DFT results

monoclinic Sc$_3$CsO$_5$ (space group P2$_1$/m, No. 11) was studied in DFT (r2SCAN), where its mass density equals 4.10 g cm⁻³, its E$_{hull}$ (compound itself excluded from the hull) equals 31 meV atom⁻¹ and its cohesive energy per atom equals 6.41 eV per atom.
the hexagonal NiMgEr(11-20) surface (space group P-62m, No. 189) (non-spin-polarized) was studied in DFT (r2SCAN), where its γ$_{surf}$ equals 1.1 J/m².
VSb3O6(SO4)4 (space group P1) was studied in r²SCAN+rVV10, where its mass density equals 4.13 g cm⁻³, its E$_{hull}$ (compound itself excluded from the hull) equals 11 meV atom⁻¹ and its cohesive energy per atom equals 4.44 eV per atom.
Within DFT (r2SCAN), Ti8Ga2C4Sb3 (space group R3m) (remark: the magnetic order is undecided) is found to have a max. atomic moment of 0.12 Bohr magnetons, a saturation magnetic polarisation J$_s$ of 0.03 T and an absolute value of the spin polarization at E$_F$ of 24 %.
Be2Si3CN4 (space group P-4m2) was studied in hybrid DFT (HSE06), where its volume equals 9 Å^3/atom.
trigonal Mn$_6$Co$_{15}$Ag$_7$Ca$_4$O$_{42}$ (space group P3, No. 143) was studied in r²SCAN+U+rVV10, where its G-modulus equals 35 GPa and its Young's modulus of elasticity equals 95 GPa.
The (11-2) surface of As3Se4 (space group C2/m) was studied in r²SCAN+D4, where its electron work function equals 4.6 eV.
Within DFT-PBEsol, the cubic PdCaGe$_3$(211) surface (space group Pm-3n, No. 223) is found to have a γ$_{surf}$ of 0.8 J/m².
Within r²SCAN+U, orthorhombic VNi$_{23}$Mg$_{12}$O$_{36}$ (space group Amm2, No. 38) is found to have a mass density of 5.68 g cm⁻³ and an E$_{hull}$ (compound itself excluded from the hull) of 19 meV atom⁻¹.
the rhombohedral Ni$_3$Co(0001) surface (space group R-3m, No. 166) was studied in DFT (r2SCAN), where its γ$_{surf}$ equals 1.9 J/m².
Within DFT (r2SCAN), the monoclinic ZnBiLaBaO$_6$(011) surface (space group Pc, No. 7) (remark: may be polar) is found to have a γ$_{surf}$ of 1.0 J/m².
Within r²SCAN+rVV10, the rhombohedral MgCaSeS(21-34) surface (space group R3m, No. 160) is found to have a γ$_{surf}$ of 0.8 J/m².
rhombohedral V$_{11}$Hf$_3$C$_{12}$ (space group R-3, No. 148) was studied in DFT (r2SCAN), where its bulk modulus equals 233 GPa.
Within DFT (r2SCAN), the triclinic Ba$_7$Sr$_6$HgO$_{28}$(011) surface (space group P-1, No. 2) (remark: may be polar) is found to have a γ$_{surf}$ of 0.6 J/m².
the tetragonal Sc$_2$AsP(100) surface (space group I4$_1$/amd, No. 141) (slab: large) was studied in the study of adsorption in BEEF-vdW (on RPBE's structures), where its standard deviation of the oxygen adsorption energy over the BEEF-vdW ensemble equals 0.25 eV.
the triclinic AlGa$_3$In$_2$As$_6$(111) surface (space group P1, No. 1) was studied in r²SCAN+rVV10, where its γ$_{surf}$ equals 0.8 J/m².